Calculated properties

the addition reaction W((CH3)3CN)2(N(CH3)2)2 + N2H4 → W((CH3)3CNH)((CH3)3CN)(N(CH3)2)2(NH2NH) in the gas phase was studied in ωB97X-D3(BJ), where its r_H–N (broken bond, product geometry) equals 4.07 Å, its Mayer bond order of the broken H-N bond in the product equals 0.00, its product W-N bond length (bond formed by the reaction) equals 2.03 Å, its MBO of the newly formed W–N bond in the product equals 1.06, its product H-N bond length (bond formed by the reaction) equals 1.01 Å and its MBO of the newly formed H–N bond in the product equals 0.93.